DFT results

| compound | space group | system | theory | remark | density of states within about 0.2 eV of the Fermi energy [states/eV per atom] |
|---|---|---|---|---|---|
| (110) cubic NiAlGe surface | F-43m, #216 | t_film = 7.9 Å | HSE06 | doubtful | 0.462 |